tetragonal strontium magnesium rhodium antimonide (Sr₂MgRh₄Sb₃) in P4̄m2, #115
functional: r2SCAN meta-GGA
density of states at the Fermi energy: 0.64 per eV per atom

tetragonal palladium indium antimonide (Pd₉InSb₂) in P4/mmm, #123
functional: r2SCAN meta-GGA
density of states at the Fermi energy: 0.33 per eV per atom

YbAgSn in P-6m2
functional: r2SCAN meta-GGA
density of states at the Fermi energy: 0.82 per eV per atom

orthorhombic MnCo₄Zn₂ intermetallic in Cmmm, #65
functional: r2SCAN meta-GGA
density of states at the Fermi energy: 0.69 per eV per atom

rhombohedral Y₃Mn₂Fe₇ intermetallic in R3̄m, #166
functional: r2SCAN meta-GGA
density of states at the Fermi energy: 0.40 per eV per atom

YRhSb in P-62m
functional: r2SCAN meta-GGA
density of states at the Fermi energy: 0.54 per eV per atom

BaIrSb2 in R-3m
functional: r2SCAN+rVV10
density of states at the Fermi energy: 0.33 per eV per atom

CaMgPdGa2 in Imm2
functional: r2SCAN meta-GGA
density of states at the Fermi energy: 0.54 per eV per atom

tetragonal SrMg₂RhGa intermetallic in P4/mmm, #123
functional: r2SCAN meta-GGA
density of states at the Fermi energy: 0.46 per eV per atom

Zr5Rh6In in Immm
functional: r2SCAN meta-GGA
density of states at the Fermi energy: 0.67 per eV per atom

orthorhombic rhodium palladium germanide (RhPdGe₂) in Pmn2₁, #31
functional: r2SCAN meta-GGA
density of states at the Fermi energy: 0.31 per eV per atom

tetragonal strontium manganese iridium silicide (SrMnIrSi₂) in I4̄m2, #119
functional: r2SCAN meta-GGA
density of states at the Fermi energy: 0.36 per eV per atom